| Formula | Space group | Case | Method | Median mean free path (MFP) of heat-conducting phonons [nm] | Thermal-conductivity-weighted median phonon group velocity [km/s] | Median relaxation time of heat-carrying phonons [ps] |
|---|---|---|---|---|---|---|
| Ca3 Ce2 N6 Zr1 | C2/m, No. 12 | at 600 K | DFT (r2SCAN) | 19 | 3.8 | 4.4 |